harmonic transition-state theory on optB88-vdW//rev-vdW-DF2 run on surface-mediated loss of the CH3N(CH3)CH2CHN(CH3)CH3 ligand, Ni(CH3N(CH3)CH2CHN(CH3)CH3)* → Ni* + CH3N(CH3)CH2CHN(CH3)CH3*, on Al/Ni-terminated NiAl(110) (remark: the same calculation in rev-vdW-DF2 missed its lab check on barriers; the saddle has no imaginary mode on a rigid slab; DFT didn't follow the whole path) finished: log10 kf(200 °C) in s⁻¹ = -0.2, log10 kf(300 °C) in s⁻¹ = 2.0, log10 kf(400 °C) in s⁻¹ = 3.5, log₁₀(k_−1/s⁻¹), reverse step, per site with θ = 1 for each reacting adsorbate, T = 300 °C = 6.6
r²SCAN+rVV10//rev-vdW-DF2 run on reaction Ti(CH3CH(CH3)O)4(NH3)* → Ti(CH3CH(CH3)O)4(NH2)* + H* on N/Ti-terminated TiN(100) (remark: this method puts whole depositions too far uphill) finished: reaction energy E_rxn, non-interacting separate adsorbates = -0.18 eV
r²SCAN+rVV10 run on bare cubic TaN(100), distorted, bis(2,4-dimethylpentadienyl)ruthenium adsorbed, 1.54 nm² cell (remark: not checked against measurements; includes a rearrangement of the surface; its electronic state is in doubt; the adsorbed molecule has a nearly broken bond; the ideal slab's distortion is peculiar to this cell) finished: molecular ΔE_ads (negative for binding) = -4.67 eV
r²SCAN+rVV10 run on β-Si3N4(0001) with 6.0 NH2 and 6.0 NH per nm², band of the antisymmetric C-H stretch of CH3 bonded to N (the 2nd highest in wavenumber of 3 such; one mode per cell) at the reacting site after the step N-H* + HfCp(NMe2)3 → N-Hf(C5H5)(NMe2)2* + HNMe2, 1.5 nm² cell (remark: such values missed their lab check in r2SCAN+rVV10; the product may have lower forms) finished: harmonic normal-mode frequency = 3061 cm⁻¹, ν_anh (Morse estimate) = 2921 cm⁻¹, harmonic frequency ω of the deuterated analog (D for H) = 2263 cm⁻¹
r²SCAN + Boltzmann transport with electron-phonon scattering run on LiIr3 [Imm2], cell edges ordered a < c < b (remark: this method missed its lab check on Hall coefficients for a constant mean free path) finished: weak-field ordinary Hall coefficient at 295 K with the magnetic field along the a axis = 2.60 ×10⁻¹⁰ m³/C, ordinary Hall coefficient R0 at 295 K in a weak field parallel to b (negative for electron-like carriers) = 1.37 ×10⁻¹⁰ m³/C, 295 K low-field ordinary Hall coefficient (B along c, electrons negative, holes positive) = 2.89 ×10⁻¹⁰ m³/C, directional mean of the ordinary Hall coefficient for ωcτ ≪ 1 at 295 K (RH < 0 for electrons) = 2.29 ×10⁻¹⁰ m³/C, μ_Hall (295 K, e-ph scattering only, from direction-averaged quantities) = 16 cm2/V·s
r²SCAN on r²SCAN+rVV10 geometries run on (101) face of alpha-cristobalite SiO2 carrying 4.9 hydroxyls per square nanometre as single silanols, adsorbed product of the step Sn-O-H* + Hf(NMe2)4 → Sn-O-Hf(NMe2)3* + HNMe2 (earlier: SnCl4 binds at O-H and loses Cl as HCl, then H2O replaces the grafted group's Cl with OH, releasing HCl (three times)), coverage 0.61 × 10¹⁴ cm⁻² (remark: the product may have lower forms) finished: change in the vacuum energy level from the adsorbate-free to the adsorbate-covered surface = -0.96 eV
ωB97M-V//ωB97X-D3(BJ) run on gas-phase dissociation CH2C≡CH⁺ → CH2C + CH⁺, parent molecule: propargyl radical (remark: not checked against measurements) finished: E_diss at 0 K = 8.68 eV
ωB97M-V//ωB97X-D3(BJ) run on gas-phase ion-pair production with cation rearrangement (e⁻ + NbH5 → NbH4⁺ + H⁻ + e⁻) (remark: not checked against measurements) finished: thermodynamic threshold energy at 0 K = 9.26 eV
HSE06 run on interstitial hydrogen in amorphous indium gallium zinc oxide (In:Ga:Zn = 10:1:1), S1 (177-atom structural model) (remark: a learned potential made the glass; the activation energy is too high, to judge by measurements) finished: percolation threshold energy for long-range hopping above the most stable site, charge state +1 = 1.73 eV
B2GP-PLYP-D3(BJ)//ωB97X-D3(BJ) run on gas-phase dissociative electron attachment e⁻ + BCl(NMe2) → B(NMe2) + Cl⁻ (remark: not checked against measurements) finished: thermodynamic threshold energy at 0 K = 0.28 eV
rev-vdW-DF2 run on splitting of surface-bound WO into adsorbed tungsten and oxygen atoms on Si-terminated tetragonal WSi2(112) (remark: the saddle has no imaginary mode on a rigid slab; a much lower path may exist) finished: stretched W-O bond length in the TS geometry (bond breaking) = 2.24 Å, net QTAIM charge on the adsorbate in the transition state = -1.31 e, ΔE_ZPE‡ for the forward reaction = -0.02 eV
r²SCAN + Boltzmann transport run on Al/Ti-terminated D022 Al3Ti(001) with a flat, clean surface, primitive surface cell (remark: this method missed its lab check on pure metals) finished: drift-momentum loss fraction 1 − p on electron scattering (specular = 0) = 0.115, Δρ·d per surface, thick-film limit = 2.76 μΩ cm nm, drift-momentum loss fraction 1 − p on electron scattering, as calculated before relaxation (specular = 0) = 0.098, (ρ_film − ρ0)·t/2 for a thick film with two identical, totally diffuse surfaces = 24.00 μΩ cm nm
CCSD(T)//ωB97X-D3(BJ) run on gas-phase dissociative ionization e⁻ + SiH2(NHtBu) → SiH2⁺ + NHtBu + 2 e⁻ (remark: not checked against measurements) finished: thermodynamic threshold energy at 0 K = 12.31 eV
r²SCAN run on Y-Nb co-doped Pbcn HfO2 (6.25 cat.% Y, 6.25 cat.% Nb), unstressed, disorder represented by a single Hf28Y2Nb2O64 quasirandom cell (remark: not checked against measurements) finished: E − E_Pca2_1 = 18.8 meV per formula unit
r²SCAN+rVV10 run on short-circuited Al/PbTiO3/Al heterostructure (tetragonal P4mm film, all layers (001)-oriented), 17 cation planes thick, ending in PbO, fcc Al strained to fit the film, abrupt single-domain model, planes counted from the interface that the polarization points away from (remark: not checked against measurements) finished: out-of-plane polar displacement of cations relative to anions in cation layer 7 = 0.45 Å, out-of-plane polar displacement of cations relative to anions in cation layer 8 = 0.33 Å, out-of-plane polar displacement of cations relative to anions in cation layer 9 = 0.45 Å, out-of-plane polar displacement of cations relative to anions in cation layer 10 = 0.33 Å, out-of-plane polar displacement of cations relative to anions in cation layer 11 = 0.45 Å, out-of-plane polar displacement of cations relative to anions in cation layer 12 = 0.33 Å
r²SCAN run on diamond-cubic Ge, point defect Co_{Ge}, lowest-energy configuration for each charge state finished: relaxation volume of the defect with charge -2, electron chemical potential at the VBM = -2.6 Å^3, trace of the relaxation volume tensor for q = -2, EF at the CBM = -17.5 Å^3, formation energy shift per percent of tensile biaxial (001) strain, q = -2, at EF = EV = 15 meV/%, formation energy change per unit tensile strain under [110] uniaxial stress, q = -2, EF at the valence band maximum = 7 meV/%
ωB97M-V//ωB97X-D3(BJ) run on gas-phase dissociative electron attachment e⁻ + HfBr(NMe2) → HfBr⁻ + NMe2 (remark: not checked against measurements; the spin-orbit correction may lower a closed shell slightly too much) finished: thermodynamic threshold energy at 0 K = 3.51 eV
HSE06 on r²SCAN geometries run on amorphous InGaZnO4 generated with a cooling rate of 270 K/ps, O atom (bonded to 1 In, 1 Ga and 1 Zn at 1.79 to 2.06 Å), pristine structure from quench run 8 (remark: such values missed their lab check; a learned potential made the glass) finished: ¹⁷O QCC (C_Q) = 5.80 MHz
transition-state theory on rev-vdW-DF2//r²SCAN+rVV10 run on clean tungsten (110) surface, (diisopropylamino)silane adsorbed, surface cell area 1.13 nm², p = 10 Pa (remark: this method missed its lab check on desorption) finished: log10 of the equilibrium fractional coverage by the intact molecule at 250 °C, ignoring reactions = 0.0
optB88-vdW//r²SCAN+rVV10 run on clean ruthenium (0001) surface, reaction [C4H10O3P]H* + MoCl5 → [C4H10O3P]MoCl4* + HCl at a full inhibitor layer of butylphosphonic acid (bound by BuPO3H2 → PC4H10O3* + ½ H2; 5.7 per nm²), in-plane cell area 1.57 nm² (remark: not checked against measurements; from a constrained structure, not a true saddle; the reference layer relaxed to a lower form) finished: transition-state energy relative to the separated reactants = 2.61 eV
B2GP-PLYP-D3(BJ)//ωB97X-D3(BJ) run on the gas-phase ion-pair formation e⁻ + AlEtCl2 → AlCl2⁻ + C2H5⁺ + e⁻ (remark: not checked against measurements) finished: thermodynamic threshold energy at 0 K = 9.12 eV
LC-ωPBE-D3(BJ)/SMD//B3LYP-D4 run on Si-C bond breaking by HF2⁻ in the water-solvated Si(OH)2F-CH3 cluster model of a low-permittivity organosilicate, adduct-free direct pathway, 1 M etchant, 3 added explicit waters (remark: this method missed its lab check) finished: overall free-energy barrier ΔG‡ (25 °C, largest climb from the reactants or any earlier minimum) = 150.1 kJ mol⁻¹, log10 of the pseudo-first-order Eyring rate constant per bond in s⁻¹ at 25 °C and 1 mol/L etchant = -13.5
r²SCAN with a full core hole run on amorphous In-Ga mixed oxide with a molar In-to-Ga ratio of 1:1, O atom (neighbours Ga at 1.95 Å (which has 3 O), In at 2.23 Å (6 O), In at 2.23 Å (6 O), In at 2.37 Å (6 O); 2.6 Å from the defect) at an O vacancy (charge 0; the missing O was bonded to 1 In and 2 Ga; nearest metals Ga at 1.7 Å, Ga at 1.7 Å, In at 2.5 Å, In at 2.9 Å and Ga at 3.2 Å), broadened by 1 eV, energy scale aligned to the experimental peak of ZnO (remark: such values missed their lab check; a learned potential made the glass) finished: O K-edge XANES onset energy at σ = 0.25 Mb = 531.71 eV, O K-edge absorption centroid position in the 528–548 eV window = 537.94 eV, O K-edge XAS peak position (1st of 2 peaks) = 532.9 eV, energy of the 2nd of 2 peaks in the O K-edge XANES = 538.9 eV
CCSD(T)//ωB97X-D3(BJ) run on electron-induced loss of a singly charged chlorine cation from gas-phase GeH3Cl leaving neutral GeH3 and 2 free electrons (remark: not checked against measurements) finished: thermodynamic threshold energy at 0 K = 16.98 eV
optB88-vdW//r²SCAN+rVV10 run on bare Mo(110), Mo(C6H6)2 adsorbed on a full inhibitor layer of bis(dimethylamino)dimethylsilane (bound by SiMe2(NMe2)2 → SiC6H17N2* + ½ H2; 2.0 per nm²), 1.54 nm² cell (remark: not checked against measurements; a structure isn't fully relaxed) finished: molecular ΔE_ads (negative for binding) = -0.81 eV
optB88-vdW//rev-vdW-DF2 run on the reaction Al(C2H5)3* + TiI4* → Al(C2H5)3I* + TiI3* on Al-terminated γ-TiAl(110) (remark: the same calculation in rev-vdW-DF2 missed its lab check; an adsorbed state has a lower form, perhaps behind a barrier; a lower minimum lies just before the saddle; only an estimate, as no saddle converged; the top lies below the separated reactants or products) finished: barrier height from the separately adsorbed reactants = -0.69 eV
PBEsol + Boltzmann transport with a constant mean free path run on LiPt3B [P-62m], cell and coordinates from the r²SCAN meta-GGA (remark: the same calculation in r2SCAN missed its lab check; so anisotropic that a polycrystal's value can lie far from the mean) finished: weak-field ordinary Hall coefficient at 295 K with the magnetic field along the a axis = 0.657 ×10⁻¹⁰ m³/C, 295 K low-field ordinary Hall coefficient (B along c, electrons negative, holes positive) = -0.558 ×10⁻¹⁰ m³/C, directional mean of the ordinary Hall coefficient for ωcτ ≪ 1 at 295 K (RH < 0 for electrons) = 0.252 ×10⁻¹⁰ m³/C
r²SCAN with HSE06 band edges run on rutile MgF2, point defect B_{Mg} (remark: such peaks were too low in GaN; this method missed its lab check on levels) finished: PL band maximum ħω_max for radiative capture of a VBM hole in charge state 0 = 3.92 eV
LAK run on Si on Mo's site in a stack of amorphous SiO2 between Mo(110) electrodes with 1.8 more O per nm², in the electrode's outer plane at interface 1, at a site bonded to 6 Mo + 2 O, 8.9×10¹³ per cm² (remark: one site in one model; includes another atom's leaving its site; includes a wider rearrangement of the stack; not checked against measurements) finished: formation energy at the electrode's Fermi level (against Si and bcc Mo) = -1.46 eV
r²SCAN run on (O2)_i in amorphous In–Ga–Zn–O (In:Ga:Zn = 1:3:2), charge -1, as a superoxide ion, with O bonded to Ga at 2.16 Å, In at 2.51 Å, and O bonded to Zn at 2.14 Å (remark: a learned potential made the glass) finished: d(O–O) = 1.324 Å, maximum harmonic wavenumber ν̃_max of the defect atoms, host held fixed = 1155 cm⁻¹, mean q_Bader of that O = -0.42 e
binary-encounter-Bethe (BEB) theory on Hartree-Fock orbitals with an ωB97M-V threshold run on gaseous Zn(acac), name: (acetylacetonato)zinc (remark: not checked against measurements) finished: maximum total electron-impact ionization cross section = 16.0 Å², incident electron energy at maximum ionization cross section = 84 eV
B3LYP-D4/C-PCM run on the transition state in the aqueous oxidation of the Ge-Ge bond of Ge(GeH3)(OH)2-GeH3 (a cluster model of germanium) by Cl2, 3 further explicit waters, etchant at 1 mol/L, one-step oxidation; at this point: 2 Ge-Cl bonds form, Ge-Ge breaks and Cl-Cl breaks finished: Ge-Ge bond distance (bond to the leaving group) = 2.658 Å, absolute value of the imaginary frequency = 192 cm⁻¹, forming Ge–Cl bond distance = 2.842 Å, angle between the forming bond and the leaving-group bond = 61 deg